compound & space group & system & theory & remark & result \\
\hline
gas-phase dissociative electron attachment e⁻ + Ru(allyl)Br → RuBr⁻ + allyl & - & - & B2GP-PLYP-D3(BJ)//ωB97X-D3(BJ) & not checked against measurements & thermodynamic threshold (T = 0 K) 1.82 eV \\
4H-silicon carbide & - & substitutional In on the Si site, 4H polytype, charge 0, spin 1/2, on the hexagonal site of Si, about C1 symmetry, nucleus: C with 3 Si at 1.85 to 1.86 Å and 1 In at 2.18 Å, with the most spin & DD-PBE0 on HSE06 geometries & - & carbon-13 contact hyperfine coupling 22.6 MHz; ¹³C anisotropic hyperfine parameter b (A∥ = a + 2b) 26.5 MHz; Voronoi spin population of the atom 0.270 electrons \\
Ti adatom formation via Ti(N(CH$_3$)$_2$)* → Ti* + N(CH$_3$)$_2$* on the Al-terminated (110) face of Al$_3$Ti & - & - & RPBE//rev-vdW-DF2 & this method puts whole depositions too far uphill; the program warned about an electronic state & ΔE$_{rxn}$ (species adsorbed separately) 0.41 eV \\
surface reaction Si$_2$H$_6$* → SiH$_3$SiH$_2$* + H* on the Ni-terminated δ-Ni$_2$Si(100) surface (axes b < a < c) & - & - & harmonic transition-state theory on optB88-vdW//rev-vdW-DF2 & the same calculation in rev-vdW-DF2 missed its lab check on barriers; it probably has a faster way to split & base-10 logarithm of the forward reaction rate constant in s⁻¹ at 200 °C 12.9; base-10 logarithm of the forward reaction rate constant in s⁻¹ at 300 °C 12.9; base-10 logarithm of the forward reaction rate constant in s⁻¹ at 400 °C 13.0; log₁₀ of the surface reaction probability per collision from the gas phase at 300 °C 0.0 \\
clean RuAl(110) slab & - & Mg atom (in C5H5Mg; bonded to 5 C, and to 2 Ru and Al of the surface) of reacted MgCp2 (split into C5H5Mg (on Al and Ru) and C5H5 (on Ru)), θ = 1.00 nm⁻² & r2SCAN ΔSCF on r2SCAN+rVV10 geometries & its lab check passed, but had no case like this; its calibration, in a metal, may not carry over; other products may be lower & binding energy E$_b$ of the magnesium 2p3/2 level with respect to the Fermi energy after calibration to one experimental line 49.57 eV \\
V5SiB2 & I4/mcm & r2SCAN structure & r2SCAN + Boltzmann transport with a constant mean free path & not checked against measurements & transverse orbital magnetoresistance Δρ/ρ at Bλ = 100 T nm (averaged over three axes) 2.0 %; transverse orbital magnetoresistance Δρ/ρ at Bλ = 1000 T nm (averaged over three axes) 52 %; longitudinal Lorentz-force magnetoresistance Δρ/ρ$_0$ (three-axis mean, B × mean free path = 100 T nm) 0.64 %; longitudinal Lorentz-force magnetoresistance Δρ/ρ$_0$ (three-axis mean, B × mean free path = 1000 T nm) 10 % \\
gallium nitride & - & substitutional Ge on the N site, lowest-energy configuration for each charge state & HSE06 hybrid DFT & not checked against measurements & charge-state +1 relaxation volume, Fermi level pinned to the valence band edge 18.0 Å^3; defect relaxation volume in charge state +1 at E$_F$ = E$_{CBM}$ 24.1 Å^3; linear strain dependence of the formation energy under in-plane biaxial tension on (001), defect charge +1, Fermi level pinned at the valence band edge -268 meV/%; formation energy change per unit tensile strain under [100] uniaxial stress, q = +1, E$_F$ at the valence band maximum -91 meV/% \\
low-density amorphous InGaZnO$_4$ (5.53 g/cm³) & - & Zn atom (with a share of the trapped electrons; neighbours O at 2.01, 2.01 and 2.06 Å; nearest metal Ga at 2.51 Å; 1.76 Å from the defect) at an O vacancy (charge 0; the missing O was bonded to 1 In, 2 Ga and 1 Zn; nearest metals Ga at 1.7 Å, Zn at 1.8 Å, In at 2.4 Å, Ga at 2.5 Å and Ga at 3.4 Å) & r2SCAN meta-GGA & not checked against measurements; a learned potential made the glass; with the core hole its sign may differ & ΔE$_B$(Zn 1s, initial state) with respect to the pristine-film Zn average 0.63 eV; change in the atom's initial-state Zn 1s binding energy on introducing the defect 0.41 eV \\
amorphous mixed oxide of indium, gallium and zinc in the atomic proportions 2:2:1 & - & Zn atom (bonded to 4 O at 1.95 to 2.01 Å), defect-free, melt-quenched sample 7 & LAK on r2SCAN geometries & such values missed their lab check; a learned potential made the glass; the sign means little, as η is near 1 & C_Q(⁶⁷Zn) -12.0 MHz \\
Al substituting for Co at the coincidence interface of Si-terminated CoSi2(111) with Ru(0001) & - & areal solute density 1/0.86 nm⁻², commensurate 7:13 surface cells, θ = 5.2°, ε(Ru) = 2%, 2% & r2SCAN meta-GGA & not checked against measurements; an idealized interface, with no sites tried inside the Ru; the conductor would break within itself first & E$_{seg}$,FS (substitutional site in bulk CoSi$_2$, solute on the CoSi$_2$ fracture surface, negative if favourable) -1.79 eV \\
one Mo adatom on freestanding perfect 1H-WSe$_2$ monolayer with the in-plane lattice expanded by 6% biaxially & - & - & rev-vdW-DF2 on r2SCAN+rVV10 geometries & not checked against measurements; may not be converged & cross-layer diffusion barrier from the global-minimum site 3.38 eV \\
hexagonal lanthanum oxide & P$\bar{3}$m1 & complex of substitutional Si on the La site and a H interstitial defect, lowest-energy configuration for each charge state & DD-r2SCAN & not checked against measurements & transition level ε(2+/0) measured from the VBM 3.97 eV; pressure coefficient of the (+2/0) charge transition level with respect to the valence band edge -9 meV/GPa; d[E$_C$ − ε(+2/0)]/dP 12 meV/GPa \\
clean (010) face of orthorhombic NiSi (Pnma, shortest axis b) & - & surface Si atom (bonded to 4 Ni and Si, and to Si of the adsorbate; 0.1 Å above the adsorbate-free surface's top heavy atom; one of 2 alike) beside reacted SiI4 (split into I2Si (on Ni and Si) and 2 × I (on Ni and Si)), θ = 0.89 nm⁻² & RPBE ΔSCF on r2SCAN+rVV10 geometries & its lab check passed, but had no case like this; the thin slab distorts; the surface is metastable, as it has a lower form; other products may be lower & binding energy E$_b$ of the silicon 2p3/2 level with respect to the Fermi energy after calibration to one experimental line 99.15 eV; silicon 2p3/2 core-electron binding energy shift (ΔCEBE) from the same level in the substrate -0.53 eV \\
amorphous mixed oxide of indium, gallium and zinc in the atomic proportions 1:3:6 & - & In atom (bonded to 6 O; 2.71 Å from the defect) at interstitial H (charge -1; as a hydroxyl; nearest metals Zn at 2.4 Å, Zn at 2.7 Å, In at 2.7 Å, In at 2.7 Å and In at 2.8 Å) & HSE06 on r2SCAN geometries & such values missed their lab check, which had only other elements; a learned potential made the glass; metals trap two of the electrons, and in HSE06 such forms are almost never as stable as charge +1; includes a lasting rearrangement of the glass & C_Q(¹¹⁵In) 198 MHz \\
O adatom on Rh(211) & - & - & rev-vdW-DF2 & - & d$_{min}$(O–Rh), adsorbate O to surface Rh 1.88 Å \\
the reaction Ti(CH3)* + H* → Ti* + CH4* on Si-terminated C54-TiSi2(111) & - & - & optB88-vdW//rev-vdW-DF2 & this method puts whole depositions too far uphill & ΔE$_{rxn}$ (species adsorbed separately) -0.02 eV \\